| formula | symmetry | system | method | remark | result |
|---|---|---|---|---|---|
| AuAlO2 | P3m1 | - | DFT-PBEsol | doubtful | density of states N(E) averaged over approximately E$_{F}$ ± 0.2 eV 0.503 states/eV per atom |
| Ge$_{2}$NiPd$_{2}$Ru | No. 115 | +0.5% isotropic strain within the (001) plane | DFT-PBEsol | - | density of states N(E) averaged over approximately E$_{F}$ ± 0.2 eV 0.762 states/eV per atom; total energy per atom referenced to zero strain 0.403 meV atom⁻¹; mean biaxial stress (tension positive) 0.956 GPa |
| Pt4GeSi3 | Pm | - | DFT-PBE | - | density of states N(E) averaged over approximately E$_{F}$ ± 0.2 eV 0.230 states/eV per atom |
| Ag$_{2}$GeNiTe$_{4}$ | No. 121 | - | WC | - | density of states N(E) averaged over approximately E$_{F}$ ± 0.2 eV 0.782 states/eV per atom |
| L12 Co$_{3}$Ti | - | at 8 GPa | DFT-PBE | - | density of states N(E) averaged over approximately E$_{F}$ ± 0.2 eV 1.229 states/eV per atom; Fermi velocity averaged over the Fermi surface 2.488 10⁵ m/s |
| TaVW2 | P2/m | - | DFT-r2SCAN | - | density of states N(E) averaged over approximately E$_{F}$ ± 0.2 eV 0.817 states/eV per atom |
| rock-salt zirconium carbide | - | +0.8% isotropic strain within the (110) plane | DFT-PBEsol | - | density of states N(E) averaged over approximately E$_{F}$ ± 0.2 eV 0.154 states/eV per atom; Fermi velocity averaged over the Fermi surface 5.462 10⁵ m/s; total energy per atom referenced to zero strain 2.519 meV atom⁻¹; mean biaxial stress (tension positive) 4.019 GPa |
| AgAu$_{2}$In$_{2}$ | No. 156 | at 6 GPa | PBE+D3(BJ) | - | density of states N(E) averaged over approximately E$_{F}$ ± 0.2 eV 0.347 states/eV per atom |
| InLi$_{3}$ | No. 225 | - | PBE+D3 | - | density of states N(E) averaged over approximately E$_{F}$ ± 0.2 eV 0.389 states/eV per atom; Fermi velocity averaged over the Fermi surface 8.690 10⁵ m/s; isotropic shear modulus μ (Hill approximation) 14.75 GPa; E$_{VRH}$ 36.88 GPa; elastic constant C$_{11}$ 31.79 GPa; elastic constant C$_{12}$ 20.93 GPa |
| Cu$_{2}$KO$_{4}$Y | No. 38 | - | TPSS | - | density of states N(E) averaged over approximately E$_{F}$ ± 0.2 eV 0.255 states/eV per atom; spin polarization near E$_{F}$ 23.16 % |
| Pt$_{2}$Sn$_{2}$Y | No. 139 | - | AM05 | - | density of states N(E) averaged over approximately E$_{F}$ ± 0.2 eV 0.517 states/eV per atom |
| Ge3SiC2 | P3m1 | at 3 GPa | rVV10 | - | density of states N(E) averaged over approximately E$_{F}$ ± 0.2 eV 0.313 states/eV per atom |
| CoO$_{2}$Zn | No. 156 | +0.75% isotropic strain within the (0001) plane | DFT-PBE | not the ground state; doubtful | density of states N(E) averaged over approximately E$_{F}$ ± 0.2 eV 0.358 states/eV per atom; spin polarization near E$_{F}$ -95.91 % |
| ordered TiS$_{0.5}$Te$_{1.5}$ | No. 156 | fixed Mo$_{2}$STe$_{3}$ cell | rev-vdW-DF2 | - | density of states N(E) averaged over approximately E$_{F}$ ± 0.2 eV 0.824 states/eV per atom |
| AlSi2O6 | C222 | - | DFT-PBEsol | - | density of states N(E) averaged over approximately E$_{F}$ ± 0.2 eV 0.690 states/eV per atom |
| BiSeTeY | No. 160 | - | DFT-PBEsol | - | density of states N(E) averaged over approximately E$_{F}$ ± 0.2 eV 0.527 states/eV per atom; Fermi velocity averaged over the Fermi surface 4.535 10⁵ m/s |
| Cs$_{2}$H$_{6}$InTi | No. 225 | - | LDA (VWN) | - | density of states N(E) averaged over approximately E$_{F}$ ± 0.2 eV 0.631 states/eV per atom; spin polarization near E$_{F}$ 99.71 %; highest spin magnetic moment among all atomic sites 0.755 μB |
| I$_{2}$P$_{2}$VW | No. 187 | - | LDA (VWN) | - | density of states N(E) averaged over approximately E$_{F}$ ± 0.2 eV 1.113 states/eV per atom |
| FeLiNb$_{2}$O$_{6}$ | No. 25 | at 8 GPa | DFT-r2SCAN | - | density of states N(E) averaged over approximately E$_{F}$ ± 0.2 eV 0.200 states/eV per atom; spin polarization near E$_{F}$ -70.87 %; highest spin magnetic moment among all atomic sites 3.382 μB |
| AsBiGeTe$_{4}$ | No. 119 | - | AM05 | doubtful | density of states N(E) averaged over approximately E$_{F}$ ± 0.2 eV 0.317 states/eV per atom |
| FeNiPt | No. 156 | - | DFT-PBEsol | - | density of states N(E) averaged over approximately E$_{F}$ ± 0.2 eV 0.888 states/eV per atom; Fermi velocity averaged over the Fermi surface 3.964 10⁵ m/s; spin polarization near E$_{F}$ -58.45 %; highest spin magnetic moment among all atomic sites 2.841 μB |
| MgZrRuIn | P4mm | +1.5% uniaxial strain along [110] | DFT-PBEsol | - | density of states N(E) averaged over approximately E$_{F}$ ± 0.2 eV 0.495 states/eV per atom; Fermi velocity averaged over the Fermi surface 4.240 10⁵ m/s; total energy per atom referenced to zero strain 1.570 meV atom⁻¹; uniaxial stress (tension positive) 1.893 GPa |
| Br$_{2}$MoP$_{2}$W | No. 187 | - | rev-vdW-DF2 | - | density of states N(E) averaged over approximately E$_{F}$ ± 0.2 eV 0.991 states/eV per atom |
| ZrSeTe | P-6m2 | on the lattice of MoSeTe | rev-vdW-DF2 | - | density of states N(E) averaged over approximately E$_{F}$ ± 0.2 eV 0.752 states/eV per atom |